Crystal, System, Theory, Remark, Result
reaction Rh(EtCp)(chd)* → Rh(chd)* + (EtCp)* on Rh(111) precovered with 10.2 H per nm², "1.57 nm² cell, chd: 1,3-cyclohexadiene", harmonic transition-state theory on optB88-vdW//rev-vdW-DF2, "the same calculation in rev-vdW-DF2 missed its lab check on clean surfaces' barriers; DFT didn't follow the whole path; the saddle is mainly another motion than the bond's breaking; may be too fast, as any rise to the separated fragments isn't counted", log10 k_fwd (s⁻¹) at 200 °C 6.5; log10 k_fwd (s⁻¹) at 300 °C 7.4; log10 k_fwd (s⁻¹) at 400 °C 8.1
the reaction CC(O)O* → CO2* + C* on Ir(100), -, harmonic transition-state theory on r²SCAN+rVV10//rev-vdW-DF2, the same calculation in rev-vdW-DF2 missed its lab check on barriers, "log10 k_fwd (s⁻¹) at 200 °C 7.4; log10 k_fwd (s⁻¹) at 300 °C 8.6; log10 k_fwd (s⁻¹) at 400 °C 9.4; log10 k_b (s⁻¹ per site, unit coverages) at 300 °C 2.4"
elementary step (CH₃)₂NNH₂* → N(CH₃)₂* + NH₂* on the Ru(0001) surface precovered by para-cymene (0.6 per nm²), "1.59 nm² cell, cymene: p-cymene", harmonic transition-state theory on r²SCAN+rVV10//rev-vdW-DF2, "the same calculation in rev-vdW-DF2 missed its lab check on clean surfaces' barriers; may be too fast, as any rise to the separated fragments isn't counted", log10 k_fwd (s⁻¹) at 200 °C 9.2; log10 k_fwd (s⁻¹) at 300 °C 9.9; log10 k_fwd (s⁻¹) at 400 °C 10.4